Calculated properties

lead metagermanate (space group R$\bar{3}$, #148) by HSE06+D3 → magnetic moment 0.00 μB per atom
potassium ferrate(V) (space group Fmm2, #42) by r2SCAN+U → max. atomic moment 2.33 μ_B, saturation magnetic polarisation J$_s$ 0.00 T, energy advantage of parallel spin alignment over the best alternative arrangement -6.1 meV per magnetic atom
ruthenium oxide (space group P4$_2$/mnm, #136), (101) facet by GGA-PBE → vacuum work function 5.18 eV [lab value: RuO2 (tetragonal, P42/mnm): work function 5.2 eV]
CaBaSi (space group Pnma, #62), (100) facet by r2SCAN+rVV10 → surface formation energy 0.68 J m⁻²
BaTm2NiO5 (space group P4/mbm) by r²SCAN → formation enthalpy -3.13 eV per atom
NbSe$_2$Cl$_2$ (space group C2/m, #12) by HSE06+D3 → formation enthalpy -1.08 eV per atom
Si: silicon with 1 Cu, 1 Si and 2 H added, in charge state +1, structure 11edbf by our DFT code (PBEsol) → energy change from the start -0.02 eV
cation-first AlGa$_3$As$_4$ on −1% strained Ge by GGA-PBEsol → magnitude of the barrier strain 0.803 %
Bi$_2$GaIr$_2$ (space group P$\bar{3}$m1, #164) by r²SCAN → cell volume per atom 23.4 Å3/atom
TcScSi (space group Pnma, #62), (101) facet by PET-MAD, on structures that it relaxed and DFT didn't (remark: on (101), with the saddle 0.96 eV below the gas) → activation energy for dissociative chemisorption of N$_2$(g) (ML potential energies and geometries) 0.00 eV
CsAu2Ge2 (space group I4/mmm), (103) surface by GGA-PBE → surface formation energy 0.21 J m⁻²
GaMg$_2$SbO$_6$ (space group R3, #146) by r2SCAN+rVV10 → density 5.42 g/cc, E$_{coh}$ per atom 5.01 eV per atom
Si-face 3C-SiC(111) terminated with 2/3 ML CN and 1/3 ML As under −3% strain by our DFT code (LDA) → grafting energy E$_{graft}$ 0.525 eV per site, ionization energy 9.61 eV, E$_{vac}$ − E$_{CBM}$ 8.52 eV
Ra3MgS3Br2 (space group P63/mcm) by r²SCAN → magnetic moment 0.00 μB per atom
crystal of WS$_2$ grown at anion share 0.87 and a temperature of 1050 °C, with niobium doping of 10^20.7 per cm³ by VASP (PBEsol with hybrid band edges) → base-10 logarithm of the hole concentration per cm³ 20.70, supersaturation (μ − μ$_{sat}$) 0.135 eV
PbRhTb (space group P$\bar{6}$2m, #189) by r²SCAN → cell volume per atom 21.8 Å3/atom
Y$_5$Si$_3$ (space group P6$_3$/mcm, #193) by GGA-PBE → formation enthalpy -0.73 eV per atom
IrPTe (space group Pbca, #61), (001) facet by HSE06, with the vacuum from r2SCAN+rVV10 → HSE06-calculated ionization energy (IE) 5.43 eV, electron affinity χ of the lowest-energy surface calculated with HSE06 3.69 eV
Mg$_7$O$_8$H$_2$ (space group P$\bar{3}$m1, #164) by r²SCAN → magnetic moment 0.00 μB per atom
Ca2PCl (space group R-3m) by r2SCAN+rVV10 → cell volume per atom 25.0 Å3/atom
crystal of ZnTe grown at anion share 0.75 and a temperature of 700 °C, with copper doping of 10^16.7 per cm³ by our DFT code (r2SCAN) → base-10 logarithm of the hole concentration per cm³ 18.16, acceptor ionization energy E$_A$ 0.0873 eV, log₁₀ of the solute saturation concentration in cm⁻³ 20.14, supersaturation (μ − μ$_{sat}$) -1.05 eV
ATO-structured SiO$_2$ (number of CH$_2$ bridges = 4) by our DFT code (PBE-D3) → index of refraction 1.532, static dielectric constant ε$_s$ 3.91, density 1.99 g/cc
Nb4Hg2C3 (space group P-3m1) by r2SCAN+rVV10 → density 10.47 g/cc, E$_{coh}$ per atom 6.25 eV per atom, DOS at E$_F$ 0.412 per eV per atom
LaEr2S3F3 (space group P4/nmm) by r²SCAN → mean specific surface energy of the Wulff polyhedron 0.55 J m⁻², fraction of the Wulff shape covered by the predominant {hkl} family 46 %, flatness of the equilibrium crystal shape 1.8, equilibrium crystal shape (ECS) elongation 1, sphericity of the equilibrium crystal shape 0.86, nanoparticle formation energy (size 5 nm) -3.280 eV per atom
Pb$_4$AgO$_4$Cl (space group P4/n, #85) by HSE → calculated direct band gap 3.42 eV
IrZr$_2$ (space group I4/mcm, #140), (310) facet by GGA-PBE → vacuum work function 3.71 eV
CaBaLi$_2$H$_6$ (space group I$\bar{4}$2m, #121) by r²SCAN → formation enthalpy -0.57 eV per atom
WNa$_2$K$_2$O$_5$ (space group C2/c, #15) by r²SCAN → cell volume per atom 16.4 Å3/atom
WCoBi$_3$O$_9$ (space group P2$_1$, #4) by r2SCAN+U → cell volume per atom 13.3 Å3/atom
Mg$_2$BaI$_6$ (space group P$\bar{3}$1m, #162), (0001) facet by r2SCAN+rVV10 → ionization potential (IP) 6.85 eV
ThBi$_2$O$_4$Se (space group P4/mmm, #123) by HSE → calculated direct band gap 1.53 eV
SnPtO$_4$ (space group P2$_1$/c, #14), (11$\bar{1}$) facet by band alignment in G0W0 (on r2SCAN's bands) → IP (G0W0) 7.84 eV, electron affinity χ of the lowest-energy surface from G_0W_0 5.23 eV